## (100) AuZr8 surface in I4/mmm, No. 139, d_slab = 4.8 Å
HISS results
density of states within about 0.2 eV of the Fermi level: 0.949 states/eV per atom

## Cr2W3V3 in Immm, No. 71
DFT-PBEsol results
density of states within about 0.2 eV of the Fermi level: 0.574 states/eV per atom
shear modulus (Hill average): 102.3 GPa
Young's modulus (Hill average): 272.0 GPa
Poisson's ratio (Hill average): 0.329
longitudinal speed of sound in a polycrystal: 5.696 km/s
transverse speed of sound in a polycrystal: 2.874 km/s

## (110) Al2MoW surface in P4mm, No. 99, d_slab = 11.4 Å
r2SCAN+rVV10 results
density of states within about 0.2 eV of the Fermi level: 0.423 states/eV per atom

## Mg3Ir2CuIn3 in P-62m, (10-10) surface, 6.6 Å film
DFT-PBEsol results
density of states within about 0.2 eV of the Fermi level: 0.470 states/eV per atom

## (0001) In3Rh2 surface in P-3m1, No. 164, d_slab = 16.4 Å
DFT (LDA) results
density of states within about 0.2 eV of the Fermi level: 0.519 states/eV per atom

## (001) FeV11 surface in Immm, No. 71, d_slab = 18.6 Å
DFT (r2SCAN) results
density of states within about 0.2 eV of the Fermi level: 1.271 states/eV per atom

## CuRu2NbTa2 in P4mm, No. 99
HSE12s results
density of states within about 0.2 eV of the Fermi level: 0.457 states/eV per atom

## SnMgP, (100) slab, thickness: approx. 9 Å, indexing: ordered cell, substitution: In for outermost Mg
DFT (LDA) results
remark: doubtful
density of states within about 0.2 eV of the Fermi level: 0.581 states/eV per atom